When tetragonal Rb₂Al₂SnSi (P4mm) is calculated with r²SCAN, the unscreened Drude plasma energy is 2.48 eV, the minimum unscreened ħω_p over polarizations is 0.21 eV, the lowest bulk plasmon energy is 9.77 eV, the solar-weighted absorptance of an optically thick sample is 60 %, the VLT (10 nm film) is 29 % and the bandwidth of hyperbolic dispersion is 0.37 eV. We ran r²SCAN on monoclinic Cd₂RhF₈ (C2/m) and found that its energy above the convex hull is 9 meV/atom, its cohesive energy (E_coh) is 3.46 eV/atom and its density is 5.55 g/cc. We ran r²SCAN on H-type lanthanum disilicate (P-1) and found that its lanthanum 5d occupation number per atom is 1.1, its centroid of the occupied La 5d PDOS (E_VBM = 0) is -2.73 eV, its lanthanum 4f occupation number per atom is 0.2, its centroid of the occupied La 4f PDOS (E_VBM = 0) is -1.73 eV, its silicon 3p occupation number per atom is 0.9 and its centroid of the occupied Si 3p PDOS (E_VBM = 0) is -3.91 eV. When trigonal BaNiCuSi (P-3m1) is calculated with r²SCAN, the unscreened Drude plasma energy is 4.43 eV, the minimum unscreened ħω_p over polarizations is 1.57 eV, the lowest bulk plasmon energy is 11.15 eV, the localised surface plasmon Q factor (−ε1/ε2) for 633 nm light is 0.38, the solar-weighted absorptance of an optically thick sample is 45 % and the VLT (10 nm film) is 42 %. When triclinic BiTaTe₂ (P1) is calculated with HSE06, the calculated band gap Eg is 0.00 eV. As measured, KPO3 (phase not stated) has a refractive index of 1.465 (at 589 nm, in the basal plane) and a refractive index of 1.483 (at 589 nm, along c). We ran r²SCAN shifted to the HSE06 gap on orthorhombic potassium metaphosphate (Pnma) and found that its na(589 nm) is 1.50, its real part of the refractive index for E ∥ b at 589 nm is 1.53 and its refractive index nc at 589 nm is 1.51. We ran r²SCAN on tetragonal CaAu₄Al₂ (I4/mmm) and found that its N(EF) with SOC is 0.29 per eV per atom. When tetragonal Nb₅Mo (P4/mmm) is calculated with r²SCAN, the mean atomic volume is 17.5 Å^3/atom. We ran r²SCAN on tetragonal HfPt₆Sb (P4/mmm) and found that its calculated band gap Eg is 0.00 eV. When trigonal Rb₂IrAgH₆ (P-3m1) is calculated with r²SCAN + SOC, the SOC-induced valence-band spin splitting is 0.00 meV, the spin-splitting coefficient αVB is 0.00 eV Å, the SOC-induced conduction-band spin splitting is 0.00 meV and the spin-splitting parameter α of the conduction band is 0.00 eV Å. When Y5Ga2Sn2 (Cmce) is calculated with r²SCAN, the mean atomic volume is 26.9 Å^3/atom. We ran r²SCAN+rVV10 on tetragonal CaLaBiO (P4/nmm) and found that its imaginary dielectric function ε2 (interband only) at 0.5 eV is 6.2, its imaginary dielectric function ε2 (interband only) at 0.75 eV is 3.9, its imaginary dielectric function ε2 (interband only) at 1 eV is 2.5, its imaginary dielectric function ε2 (interband only) at 1.25 eV is 1.5, its imaginary dielectric function ε2 (interband only) at 1.5 eV is 1.5 and its imaginary dielectric function ε2 (interband only) at 2 eV is 2.5.